DFT results

We ran r²SCAN+rVV10 on CaLaNi2Si4 (calcium lanthanum nickel silicide) (Amm2) and found that its density of states within about 0.2 eV of the Fermi level is 0.393 states/eV per atom.
We ran BEEF-vdW on HfSeTe (P3m1) (at 6 gigapascals) and found that its density of states within about 0.2 eV of the Fermi level is 0.266 states/eV per atom.
We ran r²SCAN+rVV10 on TaRu5Si4 (tantalum ruthenium silicide) (P4/mmm) and found that its density of states within about 0.2 eV of the Fermi level is 0.346 states/eV per atom.
We ran HSE06 on CdSnSe (cadmium tin selenide) (P3m1) and found that its density of states within about 0.2 eV of the Fermi level is 0.289 states/eV per atom, its mean Fermi velocity is 8.338 10⁵ m/s, its shear modulus (Hill average) is 17.84 GPa, its Young's modulus (Hill average) is 46.73 GPa, its elastic constant C11 is 65.70 GPa and its elastic constant C12 is 17.24 GPa.
We ran AM05 on Ba6PtAg intermetallic (Amm2) (with the lattice vectors of Ca6PtAg) and found that its density of states within about 0.2 eV of the Fermi level is 1.024 states/eV per atom.
We ran r²SCAN-L on MgLaY intermetallic (Cmcm) and found that its density of states within about 0.2 eV of the Fermi level is 1.089 states/eV per atom.
We ran r²SCAN+rVV10 on Al2B (aluminum boride) (P-3m1) and found that its density of states within about 0.2 eV of the Fermi level is 0.394 states/eV per atom and its mean Fermi velocity is 9.265 10⁵ m/s.
When TiFeNiSi2 (titanium iron nickel silicide) (I-4m2) is calculated with PBEsol, the density of states within about 0.2 eV of the Fermi level is 0.661 states/eV per atom, the shear modulus (Hill average) is 87.68 GPa, the Young's modulus (Hill average) is 227.9 GPa, the elastic constant C11 is 272.4 GPa, the elastic constant C12 is 144.6 GPa and the elastic constant C13 is 133.7 GPa.